Computed values

C<sub>14</sub>H<sub>12</sub>CuN<sub>2</sub>O<sub>8</sub>S<sub>2</sub> (P-1) by r²SCAN+rVV10 => E<sub>f</sub> -0.39 eV per atom
Ti5WPd4 (P4/mmm) by r²SCAN => E<sub>f</sub> -0.42 eV per atom
La(OH)Br2 (P21/m) by r²SCAN+rVV10 => E<sub>f</sub> -2.24 eV per atom
V<sub>2</sub>WMn<sub>3</sub> (P4/mmm) by r²SCAN => E<sub>f</sub> -0.05 eV per atom